Computed values

vdW-DF2 run on AlHMe2 adsorbed on bare W(110), undissociated, 0.88 molecules/nm² (remark: at best metastable, as a reacted form is lower in r2SCAN+rVV10) finished: shortest bond from adsorbate H to surface W = 1.85 Å